First-principles data

Task: estimate the r2SCAN on HSE06 geometries result for B_Ge in alpha-quartz germanium dioxide (charge +1, spin 1, about C1 symmetry, nucleus: O with 1 B at 1.48 Å and 1 Ge at 1.83 Å, 2.4 Å from the atom with the most spin) (remark: a lower, rearranged state exists; in a test radical the isotropic part was over 25% off the all-electron value).
Answer: isotropic ¹⁷O HFCC -30.3 MHz and b(¹⁷O) in A∥ = a + 2b -40.0 MHz

Q: What does hybrid DFT (HSE06) give for an adatom of Cl on free-standing monolayer h-BN (remark: such values missed their lab check)?
A: The (0/+) charge transition level above the VBM is -0.26 eV, the Fermi-level position of the +1/0 charge-state transition, with the vacuum level as zero is -6.83 eV, the (-/0) charge transition level above the VBM is 2.21 eV and the Fermi-level position of the 0/-1 charge-state transition, with the vacuum level as zero is -4.36 eV.

Task: estimate the a mean-field microkinetic model on RPBE//rev-vdW-DF2 (worse than guessing on published processes) result for the WSi2 film grown by thermal ALD from successive WO2Cl2, SiHCl3 and H2 exposures, in that order, on Si-terminated tetragonal-phase WSi2(112) (doses: 10 Pa for 2 s then 100 Pa for 10 s then 100 Pa for 10 s, with 5 s purges) (remark: this model missed its lab check; some by-products' volatility is assumed; saturation is unsure, as dense layers rebuild the surface; no growth of WSi2, with solid SiO2 favoured; that may be false, as this functional puts deposition too far uphill; not yet steady).
Answer: net Si growth per cycle at 100 °C 0.00 atoms/nm² and net W growth per cycle at 100 °C 0.0090 atoms/nm²

Task: estimate the r2SCAN+rVV10 result for the band of the scissor of NH2 bonded to two Si (one mode per cell) at the reacting site after the step N-MoF5* + NH3 → N-MoF4(NH2)* + HF (earlier: MoF6 binds at N-H and loses F as HF; one surface proton had also moved) on β-Si3N4(0001) with surface densities of 6.0 nm⁻² for NH2 and 6.0 nm⁻² for NH (1.5 nm² cell) (remark: such values missed their lab check in r2SCAN+rVV10; the product may have lower forms).
Answer: ν̃_harm 1575 cm-1 and harmonic wavenumber after deuteration (H → D) 1148 cm-1